crystal & system & theory & remark & result \\
\hline
CoSi$_2$(111) (Si-terminated)/3C-SiC(111) (Si-terminated) CSL interface with Ti in place of Co & A = 1.10 nm² per solute, coincidence lattice of 9:13 surface meshes, azimuthal rotation 13.9°, SiC strained by 1.5% and 1.5% & r2SCAN & this method missed its lab check; an idealized interface, with no sites tried inside the SiC; may depend strongly on the coverage; includes a transfer of charge that parted faces wouldn't have & Rice-Wang change in the work of separation per solute atom (negative if embrittling) (solute on the SiC fracture surface) 0.62 eV; change in the work of separation per area (solute on the SiC fracture surface) 0.09 J/m² \\
Co substituting for Al at the coincidence interface of RuAl(110) with Ta-terminated WC-type TaN(0001) & one solute atom per 1.51 nm², matched at 6:10 surface cells, rotated by 24.7°, TaN strained by 1.6% and -0.5% & PBEsol & the same calculation in r2SCAN missed its lab check; an idealized interface, with no sites tried inside the TaN; the conductor would break within itself first & Rice-Wang change in the work of separation per solute atom (negative if embrittling) (solute on the RuAl fracture surface) 0.51 eV \\
Rh-doped (10$\bar{1}$2)[1$\bar{2}$10] symmetric tilt GB in hcp Ru & Γ = 1/0.69 atoms/nm² & PBEsol & only its sign in r2SCAN was checked against measurements & Rice-Wang change in the work of separation per solute atom (negative if embrittling) (solute at its most stable site on either fracture surface) -0.32 eV \\
substitutional Cl on the Si sublattice at the B20 CoSi(001)/Ta-terminated WC-type TaN(0001) coincidence interface & A = 1.54 nm² per solute, coincidence lattice of 8:21 surface meshes, azimuthal rotation 0°, TaN strained by -0.5% and -1.5% & PBEsol & the same calculation in r2SCAN missed its lab check; an idealized interface, with no sites tried inside the TaN; the interface was relaxed in a higher electronic state; the conductor would break within itself first & Rice-Wang change in the work of separation per solute atom (negative if embrittling) (solute on the TaN fracture surface) -3.08 eV \\